DFT results

r2SCAN+U gives monoclinic CoPdP2O7 (space group C2, #5) a density of 4.43 g/cm³.
r2SCAN+U predicts that monoclinic K3Cr(CO3)(PO4) (space group P21/m, #11) has an electron mass (along b) of 0.68 m_e and an electron mass (along [101]) of 40 m_e.
r2SCAN+rVV10 predicts that trigonal FrK2I3 (space group P-3m1, #164) has a hole mass (in the ab plane) of 2.9 m_e and a hole mass (along c) of 2.7 m_e.
r2SCAN+rVV10 gives triclinic KCu2TeCl8 (space group P-1, #2) an energy above hull of 53 meV/atom, a cohesive energy of 2.85 eV/atom, a density of 3.04 g/cm³ and a formation energy with spin-orbit coupling of -1.000 eV/atom.
DFT-r2SCAN gives tetragonal LaCu4GeP2 (space group P4/nmm, #129) an interband ε2 (0.5 eV) of 44, an interband ε2 (0.75 eV) of 18, an interband ε2 (1 eV) of 21, an interband ε2 (1.25 eV) of 19, an interband ε2 (1.5 eV) of 15 and an interband ε2 (2 eV) of 18.
DFT-r2SCAN gives orthorhombic BaAl2Si2 (space group Cmcm, #63) a states at the Fermi level per eV per atom of its element (Ba 5d) of 0.14, a states at the Fermi level per eV per atom of its element (Al 3p) of 0.13 and a states at the Fermi level per eV per atom of its element (Si 3p) of 0.11.
DFT-r2SCAN predicts that trigonal Rb3LaSb2O8 (space group P-3m1, #164) has a volume of 19.7 Å³/atom.
r2SCAN+rVV10 gives monoclinic CdInBr2F (space group P21/m, #11) a field gradient Vzz (Cd) of 2.87 ×10²¹ V/m², a field gradient's asymmetry (Cd) of 0.47, a field gradient Vzz (In) of -6.45 ×10²¹ V/m², a field gradient's asymmetry (In) of 0.43, a quadrupole coupling size (In) of 120 MHz and a highest NQR line (In) of 19.8 MHz.
DFT-r2SCAN gives monoclinic Sc2Mn3Ru (space group C2/m, #12) a log moment slope with log volume of 1.09 and a hydrostatic bulk modulus of 94.6 GPa.
DFT-r2SCAN gives cubic Na6HgF8 (space group Fm-3m, #225) a distance to the next valence band of 0.00 eV.
DFT-r2SCAN gives cubic Rb2NaDyF6 (space group Fm-3m, #225) a formation energy of -3.60 eV/atom.
DFT-r2SCAN predicts that Y3AgSn3 (space group C2/m) has an elastic constant (C46) of 0.4 GPa.
DFT-HSE06 predicts that CoO2 (space group C2/m) has a computed least direct gap of 2.83 eV.
DFT-r2SCAN gives monoclinic KNO (space group C2/m, #12) a formation energy of -0.84 eV/atom.
DFT-r2SCAN predicts that orthorhombic W2PdPt3 (space group Pmm2, #25) (remark: metallic, and in good metals electrons carry most of the heat) has a bulk over shear modulus of 2.16, a longitudinal sound speed of 5.02 km/s, a transverse sound speed of 2.69 km/s, a mean sound speed of 3.00 km/s, a Debye temperature of 362 K and a minimum lattice thermal conductivity of 0.95 W/(m K).
r2SCAN+rVV10 predicts that C14H18N2O4S (space group P-1) has a nearest neighbours (H–N) of 1.01 Å, a nearest neighbours (C–H) of 1.08 Å, a nearest neighbours (C–O) of 1.24 Å, a nearest neighbours (C–N) of 1.33 Å, a nearest neighbours (C–C) of 1.38 Å and a nearest neighbours (O–S) of 1.45 Å.